Compound & Space group & System & Theory & Remark & Surface formation energy [J/m^2] \\
\hline
tetragonal CrRh$_{8}$ & I4/mmm & (1 1 0)-oriented surface, 11.3 Å film & r²SCAN & - & 2.52 \\
trigonal In$_{2}$GaNSb$_{2}$ & P3m1 & (11$\bar{2}$0)-oriented surface, 10.3 Å film & r²SCAN+D3(BJ)+SOC & doubtful: it includes the strain energy of another functional's geometry & 0.27 \\
rhombohedral Sc$_{4}$Co$_{2}$Au & R$\bar{3}$m & (0001)-oriented surface, 21.3 Å film & HSE06 & doubtful: it includes the strain energy of another functional's geometry & 1.30 \\
trigonal MnFeCoNi & P3m1 & (11$\bar{2}$0)-oriented surface, 7.3 Å film & BEEF-vdW & doubtful: it includes the strain energy of another functional's geometry & 2.23 \\
EuAu2Ge2 & I4/mmm & (100) surface, 4.4 Å film & PET-OMat-S (machine-learned potential) & - & 0.66 \\
orthorhombic La$_{3}$GeS$_{2}$ & Immm & (0 0 1)-oriented surface, 18.8 Å film & r²SCAN+SOC & - & 0.87 \\
D4 AgSbTe$_{2}$ & - & (1 1 0)-oriented surface, 9.0 Å film & HSE06 & doubtful: it includes the strain energy of another functional's geometry & 0.16 \\
rhombohedral MgCN$_{2}$ & R$\bar{3}$m & (11$\bar{2}$0)-oriented surface, 6.5 Å film & r²SCAN & - & 0.76 \\
hexagonal Ca$_{6}$PdBi$_{2}$ & P$\bar{6}$2m & (10$\bar{1}$0)-oriented surface, 14.5 Å film & r²SCAN+SOC & doubtful: it includes the strain energy of another functional's geometry & 0.51 \\
rhombohedral Nb$_{2}$W$_{5}$ & R$\bar{3}$m & (0001)-oriented surface, 19.3 Å film & r²SCAN+SOC & - & 3.68 \\
orthorhombic BiInSe$_{3}$ & Pnma & (0 1 0)-oriented surface, 8.2 Å film & r²SCAN & - & 0.30 \\
SrMg2PtGe & I4mm & (100) surface, 6.6 Å film & PET-MAD-S 1.6 (machine-learned potential) & - & 1.07 \\
rhombohedral BaPd$_{2}$Ga & R$\bar{3}$m & (11$\bar{2}$0)-oriented surface, 4.4 Å film & HSEsol+SOC & doubtful: it includes the strain energy of another functional's geometry & 0.97 \\
Fe5Sn & P-3m1 & (10-10) surface, 3.5 Å film & HSE06 & doubtful: it includes the strain energy of another functional's geometry & 1.82 \\
Mg2Sc2Ir4B & I4/mmm & (101) surface, 18.7 Å film & HSE12s & doubtful: it includes the strain energy of another functional's geometry & 1.71 \\
rhombohedral Ru$_{2}$Ir$_{2}$Co & R3m & (11$\bar{2}$0)-oriented surface, 9.3 Å film & SOGGA & doubtful: it includes the strain energy of another functional's geometry & 3.44 \\